Calculated properties

r2SCAN gives Sn_Ga-H complex near the a-Al₂O₃/a-InGaZnO₄ interface (2.5 Å from interface 2 on the amorphous InGaZnO₄ side) (remark: one site in one model; shallow levels aren't counted) a stable charge across the gap of amorphous InGaZnO4 of 2 e.